The band of the Ge-O stretch of OH bonded to Ge (mixed with the Ge-O stretch of O bonded to Ge and Hf; the higher in wavenumber of 2 such; one mode per cell) at the reacting site after the step Ge-O-H* + Hf(NMe2)4 → Ge-O-Hf(NMe2)3* + HNMe2 (earlier: GeCl4 binds at O-H and loses Cl as HCl, then H2O replaces the grafted group's Cl with OH, releasing HCl (three times)) on (101) surface of α-cristobalite SiO2 with 4.9 Q³ silanols/nm² (lateral cell size 1.6 nm²) was studied in r2SCAN+rVV10 (remark: such values missed their lab check in r2SCAN+rVV10; the product may have lower forms), where its harmonic vibrational wavenumber ν̃ equals 759 cm⁻¹.